Simulation summary

With optB88-vdW//r²SCAN+rVV10, we obtain for the reaction AcOH → OAc* + H* (by O-H scission, opening one of the surface's Si-Si bonds; AcOH = acetic acid) on 2×1-reconstructed Si(100) with both atoms of each dimer terminated by one H apiece (surface cell area 1.18 nm²) (remark: r2SCAN+rVV10 missed its lab check on barriers) a reaction barrier from the adsorbed state of 1.45 eV and an E<sub>TS</sub> − E(separated reactants) of 1.03 eV.
Calculations on polar orthorhombic (Pca21) HfO2 with Sr on 3.12% of the cation sites and compensating vacancies on 1.56% of the O sites ((111) film at -3% biaxial strain, one quasi-random Hf31SrO63 cell, uniform polarization reversal with the polar and spacer layers swapping roles) with PBEsol (remark: the same calculation in r2SCAN+rVV10 missed its lab check; real films switch at far lower fields) yield an E<sub>c</sub>,int from the path's maximum slope, forward direction of 11.4 MV/cm and an ideal coercive field from the steepest point of the switching energy profile, backward of 14.8 MV/cm.
Calculations on an O atom (of a hydroxyl; neighbours Ga at 1.94 Å (which has 4 O), Zn at 2.00 Å (4 O), In at 2.34 Å (5 O); H at 1.005 Å; 1.0 Å from the defect) at an O vacancy holding two H (charge +2; as one H on metal and a hydroxyl; the missing O was bonded to 2 In and 1 Zn; nearest metals In at 2.1 Å, In at 2.1 Å, Zn at 2.6 Å, Zn at 3.6 Å and Zn at 3.6 Å) in a-InGaZnO<sub>4</sub> at a low density of 5.53 g/cm³ with LAK on r²SCAN geometries (remark: such values missed their lab check; a learned potential made the glass) yield a C_Q (e²qQ/h) of ¹⁷O of -4.34 MHz and a quadrupolar asymmetry parameter η<sub>Q</sub> of 0.24.
Calculations on SiMe3(NMe2) adsorbed on fluorinated monoclinic HfO2(001), with 7.6 bridging F per nm² (associative (non-dissociative) adsorption at 0.95 nm⁻²) with RPA+rSE@PBEsol//r²SCAN+rVV10 (remark: not checked against measurements; one of several forms of this termination; the surface is metastable, as it has a lower form) yield an E<sub>ads</sub> (negative for stable adsorption) of -1.38 eV.
Calculations on the aqueous cleavage of the Ga-As bond of Ga(OH)2(H2O)-AsH2 (a cluster model of GaAs) by acid hydrolysis with H3O⁺ (4 further explicit waters, etchant at 1 mol/L, hydrolysis) with r²SCAN-D4/SMD//B3LYP-D4 (remark: this method missed its lab check; no saddle was found, so a constrained structure stands in for it; in ωB97M-V/SMD it lies below a neighboring minimum, so is no barrier from that side; includes the metal's uptake of water; the metal may hold too few waters) yield a ΔG of TS2 vs. separated reactants (Ga–As cleavage, 25 °C) of -1.4 kJ/mol.
With PBEsol, we obtain for (0001) cleavage with Sb replacing Co atoms at the fracture plane in Co (cobalt) (P6<sub>3</sub>/mmc, #194) (Sb areal density 4.78 nm⁻², i.e. 1 per 4 in-plane primitive cells, uncharged cell, interlayer spacing 1.98 Å at the cut) a largest site magnetic moment with the two halves pulled rigidly apart by 0.25 Å of 1.72 μ_B, a largest site magnetic moment with the two halves pulled rigidly apart by 0.45 Å of 1.74 μ_B, a largest site magnetic moment with the two halves pulled rigidly apart by 0.49 Å of 1.75 μ_B, a largest site magnetic moment with the two halves pulled rigidly apart by 0.65 Å of 1.76 μ_B, a largest site magnetic moment with the two halves pulled rigidly apart by 0.9 Å of 1.77 μ_B and a largest site magnetic moment with the two halves pulled rigidly apart by 1.4 Å of 1.78 μ_B.
With RPBE-D3//r²SCAN+rVV10, we obtain for acetylacetone (enol) adsorbed on hydroxylated α-Al2O3(0001), with 15.3 bridging OH per nm² (associative (non-dissociative) adsorption at 0.73 nm⁻²) (remark: not checked against measurements) an E<sub>ads</sub> (negative for stable adsorption) of -0.82 eV.
With r²SCAN on r²SCAN+rVV10 geometries, we obtain for a surface Mo atom (bonded to 10 Mo, and to 2 C of the adsorbate; level with the adsorbate-free surface's top heavy atom) beside intact adsorbed hexafluorobutadiene on bare Mo(110) slab (surface concentration Γ = 0.89 nm⁻²) (remark: at best metastable, as a reacted form is lower) a ground-state QTAIM charge of Mo of 0.29 e and a Bader charge on core-ionised Mo, counting the hole's positive charge of -0.18 e.
Calculations on Ru on Ga's site in wurtzite GaN (P63mc) (in its lowest form at each charge) with DD-r²SCAN (remark: not checked against measurements) yield a (+/0) charge transition level above the VBM of 2.61 eV, a linear pressure coefficient of ε(+1/0) − E<sub>VBM</sub> of 5 meV/GPa and a pressure coefficient of E<sub>C</sub> − ε(+1/0) of 33 meV/GPa.
With DD-RSH-CAM, we obtain for Pb on Si's site in alpha-Si3N4 (P31c) (on the 6c site with 4 N neighbours at a mean 1.74 Å) (remark: this charge state isn't settled) a minimum Pb–N interatomic distance in charge state -2 of 2.24 Å and an off-centre displacement of the Pb atom at charge -2 of 1.93 Å.
With r²SCAN, we obtain for a single interstitial Na atom in a-Ta<sub>50</sub>C<sub>25</sub>N<sub>25</sub> (atom relaxed after insertion at the largest voids, unweighted mean over sites) (remark: not checked against measurements; a learned potential made the glass; the glass settled further at some sites) a formation energy with μ_Na = E(bulk Na) of 1.27 eV.
Calculations on the reaction 5/2 Zn(C2H5)2(g) + RuF5(g) → Ru(s) + 5/2 ZnF2(g) + 5/2 C2H4(g) + 5/2 C2H6(g) with CCSD(T) with measured sublimation enthalpies yield a heat of reaction at 298 K (ΔH) of -6.68 eV.
With PBEsol on r²SCAN+rVV10 geometries, we obtain for free-standing GeO<sub>2</sub> in the rutile structure (P42/mnm, (101) slab, thickness = 6 cation layers) (2×1 slab, coverage of 2 H<sub>2</sub>O per 46 Å² on each face) (remark: the same calculation in r2SCAN+rVV10 missed its lab check) a specific surface energy (mean of both faces, relative to the crystal and free H2O at 0 K) of 0.4 J/m^2 and a binding energy per adsorbed H<sub>2</sub>O relative to the pristine film (negative for favorable binding) of -1.724 eV.
With r²SCAN, we obtain for Nd-doped antipolar orthorhombic Pbca Hf<sub>0.5</sub>Zr<sub>0.5</sub>O<sub>2</sub> with 12.5% Nd on the cation sites and 3.12% charge-compensating O vacancies on the O sites (σ = 0, single SQS configuration, Hf<sub>14</sub>Zr<sub>14</sub>Nd<sub>4</sub>O<sub>62</sub>) (remark: not checked against measurements) an energy above the polar orthorhombic phase (Pca2_1) of 0.5 meV per formula unit.
Calculations on the gas-phase dissociation WF5(OtBu)⁺ → WF4(OtBu) + F⁺ with ωB97M-V//ωB97X-D3(BJ) (remark: not checked against measurements; the ion is at best metastable) yield a D(0 K) of 11.95 eV.
With transition-state theory on HSE06-D3(BJ)//r²SCAN+rVV10, we obtain for MoCl5 adsorbed on a full inhibitor layer of (dimethylamino)trimethylsilane (bound by SiMe3(NMe2) → SiC3H9* + C2H6N*; 0.7 per nm²) on dried amorphous SiO2, with strained, exposed Si and 1.4 free OH per nm² (1.45 nm² cell, gas at 10 Pa) (remark: not checked against measurements; one patch of a glass that a learned potential made; the slab has a lower form; with estimated vibrations) a log10 of the fractional coverage of physisorbed or chemisorbed intact molecules in equilibrium with the gas at 400 °C, not counting reactions of -6.1.